DFT results

With transition-state theory on r2SCAN+rVV10, we obtain for a single Sb adatom at an A step (with a square microfacet) of Cu(111) (remark: this method missed its lab check on barriers; the prefactor is assumed, and may be tenfold off) an exchange rate per path for step descent at 25 °C of 7.2e+09 s⁻¹, an exchange rate per path for step descent at 100 °C of 2.1e+10 s⁻¹ and an exchange rate per path for step descent at 250 °C of 7.4e+10 s⁻¹.

Calculations on a Zn atom (neighbours O at 1.92, 2.01 and 2.02 Å; H at 1.74 Å; nearest metal Zn at 2.60 Å; 1.74 Å from the defect) at an O vacancy holding one H (charge -1; as H on metal; the missing O was bonded to 1 Ga and 3 Zn; nearest metals Zn at 1.3 Å, Ga at 1.7 Å, Zn at 2.0 Å, Zn at 2.1 Å and Zn at 3.2 Å) in gallium zinc oxide (amorphous, 1 Ga per 2 Zn) with LAK on r2SCAN geometries (remark: such values missed their lab check; a learned potential made the glass; it may ionize in a larger cell; metals trap two of the electrons, and in HSE06 such forms are almost never as stable as charge +1) yield a ⁶⁷Zn quadrupole coupling C_Q (eQV_zz/h) of -17.9 MHz and an electric field gradient asymmetry parameter of 0.89.

With HSEsol, we obtain for the Al-H pair (Al_{Si}–H_{i}) in low quartz (SiO2) (lowest formation energy configuration for each q) (remark: not checked against measurements) a lowest eigenvalue of the elastic dipole tensor in charge state 0 (positive for lattice expansion) of 0.6 eV, an intermediate eigenvalue of the elastic dipole tensor in charge state 0 (positive for lattice expansion) of 1.9 eV and a largest principal value of the elastic dipole tensor in charge state 0 (positive for lattice expansion) of 4.1 eV.

With transition-state theory on rev-vdW-DF2//r2SCAN+rVV10, we obtain for the ligand transfer F* + HCl → Cl* + HF, which hands Cl to a top Y atom (originally bonded to 8 F) on YF3(010) (1.66 nm² cell) (remark: r2SCAN+rVV10 missed its lab check on barriers; a lower path may exist; the products lie above the transition state) a log10 of the reaction rate per free site (s⁻¹) from the gas at 1 Torr and 150 °C of 0.1, a log10 of the reaction rate per free site (s⁻¹) from the gas at 1 Torr and 250 °C of 0.5, a log10 of the reaction rate per free site (s⁻¹) from the gas at 1 Torr and 350 °C of 0.8, a log10 of the unimolecular rate constant in s⁻¹ at 150 °C, adsorbed state to transition state of 5.9, a log10 of the unimolecular rate constant in s⁻¹ at 250 °C, adsorbed state to transition state of 7.1 and a log10 of the unimolecular rate constant in s⁻¹ at 350 °C, adsorbed state to transition state of 7.9.

With TASK on r2SCAN geometries, we obtain for MgZnO2:Ce (Pmc2₁, No. 26) with Ce substituting for 3.12% of the Zn (6.6×10²⁰ cm⁻³) (neutral dopants arranged periodically in an ordered alloy, fixed undoped r2SCAN cell, without spin-orbit interaction) (remark: not checked against measurements) a cell volume times rms matrix element of the dopant potential between conduction states separated by 0.56 Å⁻¹ and lying 0.78 eV from the band edge of 88 eV Å³.

Calculations on the gas-phase oxidative addition of HI to Pt(PF3)3 to form PtHI(PF3)3 with ωB97M-V//ωB97X-D3(BJ) yield an Eckart transmission coefficient for the highest-energy transition state at 100 °C of 1, an Eckart transmission coefficient for the highest-energy transition state at 200 °C of 1, an Eckart transmission coefficient for the highest-energy transition state at 300 °C of 1 and an Eckart transmission coefficient for the highest-energy transition state at 400 °C of 1.

Calculations on Mo(C6H6) adsorbed on Mo(321) with an O precoverage of 16.2 nm⁻² (1.11 nm² surface supercell) with rev-vdW-DF2 (remark: an adsorbed state may be short-lived) yield a d_min(Mo_ads-Mo_surf) of 2.73 Å, a longest Mo-C bond length in the adsorbate of 2.35 Å and a largest C-C bond length inside the adsorbate of 1.45 Å.

With harmonic transition-state theory on optB88-vdW//rev-vdW-DF2, we obtain for the reaction Rh(EtCp)(chd)* → Rh(chd)* + (EtCp)* on Rh(211) precovered with 7.9 NH per nm² (1.78 nm² cell, chd: 1,3-cyclohexadiene) (remark: the same calculation in rev-vdW-DF2 missed its lab check on clean surfaces' barriers; only an estimate, as no saddle converged; may be too fast, as any rise to the separated fragments isn't counted) a lg(k_fwd/s⁻¹) at 200 °C of -4.1, a lg(k_fwd/s⁻¹) at 300 °C of -1.3, a lg(k_fwd/s⁻¹) at 400 °C of 0.6 and a base-10 logarithm of the reaction probability per incident gas molecule at 300 °C, if not blocked by the layer of -9.0.

With r²SCAN, we obtain for an O atom (bonded to 1 In, 2 Ga and 1 Zn; 3.05 Å from the defect) at an O vacancy holding one H (charge -1; as H on metal; the missing O was bonded to 1 In, 1 Ga and 2 Zn; nearest metals Zn at 1.8 Å, Zn at 1.9 Å, Ga at 2.1 Å, In at 2.4 Å and In at 3.4 Å) in In-Ga-Zn oxide (amorphous, 2:3:1 metal atomic ratio) (remark: not checked against measurements; a learned potential made the glass; metals trap two of the electrons, and in HSE06 such forms are almost never as stable as charge +1; without the cell's charged background, about 0.2 eV higher per unit of positive charge; with the core hole its sign may differ) an O 1s binding energy shift in the initial-state approximation, relative to the O mean in the pristine film of 0.44 eV and a defect-induced initial-state shift in the O 1s binding energy of the same atom of -0.23 eV.

With harmonic transition-state theory on optB88-vdW//rev-vdW-DF2, we obtain for the reaction Si2H6* → SiH3SiH2* + H* on Si-terminated TaSi2(10-12) precovered with 7.9 CH3O per nm² (1.53 nm² cell) (remark: the same calculation in rev-vdW-DF2 missed its lab check on clean surfaces' barriers; the surface itself rearranges; the layer rearranges into a lower form than its reference; an adsorbed state may be short-lived; it may split as it lands; the layer has a lower arrangement that the search missed; counts from the reactant's rearranged layer; the top may be too high, as its layer is in a higher form than the reactant's; the search may have missed a lower arrangement of the layer; may include a further rebuilding of the surface; the barrier may be far too high, as the top wasn't joined to the reactant; no saddle, as the path falls straight to the products) a lg(k_fwd/s⁻¹) at 200 °C of 1.8, a lg(k_fwd/s⁻¹) at 300 °C of 3.2 and a lg(k_fwd/s⁻¹) at 400 °C of 4.2.

Calculations on the Li-Sn pair (Li_{Zn}–Sn_{In}) in monoclinic ZnGaInO4 (P2/m) (cation-ordered structure, In site coordinated by 6 O, average distance 2.19 Å, total magnetic moment 1 μB for q = +1 and 0 μB for q = 0, metastable configuration for q = +1) with HISS + one-dimensional multiphonon theory with HSE06 coupling (remark: the pair isn't bound at some charges; from an extrapolated curve; such values missed their lab check badly, and real capture can be far faster) yield a direct nonradiative multiphonon hole capture cross section at T = 300 K, initial charge state 0 of 4.3e-15 cm².

With HSE, we obtain for the Nb-O pair (Nb_{Hf}–O_{i}) in monoclinic HfO2 (P21/c) (charge 0, spin 1/2, about C1 symmetry, nucleus: Hf with 8 O at 2.04 to 2.36 Å, 2.18 Å from the atom with the most spin) (remark: this charge is never the stable one) a Voronoi spin population of the atom of -0.013 electrons, a s-projected spin magnetization within the atom's PAW sphere of -0.001 electrons, a net p-electron spin within the atom's projector augmented-wave sphere of -0.001 electrons and an atomic d spin population ρ_d (PAW sphere) of -0.012 electrons.

With HSE, we obtain for a regular As-As bond with added N near the interface of Al2O3 on As-terminated In0.5Ga0.5As(001) (1.2 Å into the In0.5Ga0.5As from interface 1, the upper As-terminated (001) face of In0.5Ga0.5As against Al2O3) (remark: one site in one model; not checked against measurements) an energy cost of removing the bound N as a free atom with E_F at mid-gap of In0.5Ga0.5As of 3.49 eV and a N removal energy referenced to the free atom at E_F = E_v + E_g of In0.5Ga0.5As (positive if bound) of 3.75 eV.

Calculations on diffusion of the interstitial O along the coincidence interface of tetragonal WSi2(110) with Ta-terminated WC-type TaN(0001) (matched at 4:9 surface cells, rotated by 0.2°, TaN strained by 3.1% and 2.3%) with r²SCAN (remark: this method missed its lab check; an idealized interface) yield a migration barrier E_m, [-111] direction of 2.59 eV, a migration barrier in the plane, perpendicular to [-111] of 2.59 eV, a lowest activation energy for migration along the boundary minus that in the bulk of 1.64 eV and a migration barrier in the easiest direction minus the bulk's, plus the segregation energy of -2.78 eV.

With PBEsol on rescaled r2SCAN geometries, we obtain for Br diffusing interstitially in hexagonal TaN (P-6m2) (in its equilibrium configuration Br kicks out a host N atom and occupies its site) (remark: not checked against measurements; the small cell strains the interstitial, raising its energy; the small cell strains the saddle, raising its energy; a lower path may have been missed; reaching this path from the most stable site may cost more) a classical migration barrier in the [001] direction (no zero-point correction) of 5.26 eV and a ZPE-corrected migration barrier in the [001] direction (ZPE from r2SCAN) of 5.25 eV.

With ωB97M-V//ωB97X-D3(BJ), we obtain for the gas-phase dissociation NbF4(OtBu)⁺ (in loosely held pieces) → NbF4 + OtBu⁺ (rearranged) (remark: not checked against measurements) a dissociation energy at 0 K of 0.30 eV.